Simulation summary

(1 0 0)-oriented HfSbTe surface (Immm), slab thickness = 9.6 Å by WC+SOC -> calculated band gap 0.0 eV